DFT results

According to PBEsol on HSE06 geometries, Al on Ga's site next to Ca on Ga's site in wurtzite GaN (space group P63mc) (charge 0, spin 1/2, about C1 symmetry, nucleus: Ga with 4 N at 1.92 to 1.98 Å, 1.98 Å from the atom with the most spin) (remark: the isotropic part lacks core polarization) has a ⁶⁹Ga isotropic hyperfine coupling of -53.1 MHz and an axial hyperfine coupling constant b of ⁶⁹Ga (with A∥ = a + 2b) of -1.96 MHz.